DFT results

Q: What does DFT-r2SCAN give for Sr2BiZrO6 (P2_1/c, no. 14) (remark: has imaginary modes)?
A: The most imaginary phonon frequency is -433 cm^-1.

Q: What does DFT-r2SCAN give for Sr2AgIrO6 (P-1, no. 2) (remark: has imaginary modes)?
A: The most imaginary phonon frequency is -42 cm^-1.

Q: What does r2SCAN+rVV10 give for BiAs3S6 (P2_1/m, no. 11) (remark: has imaginary modes)?
A: The most imaginary phonon frequency is -53 cm^-1, the maximum phonon wavenumber is 379 cm^-1 and the zone-center wavenumber ν_LO of the highest longitudinal mode is 378 cm^-1.

Q: What does DFT-r2SCAN give for Sr4CaAu2O8 (I4/mmm, no. 139) (remark: has imaginary modes)?
A: The most imaginary phonon frequency is -37 cm^-1, the maximum phonon wavenumber is 621 cm^-1 and the zone-center wavenumber ν_LO of the highest longitudinal mode is 610 cm^-1.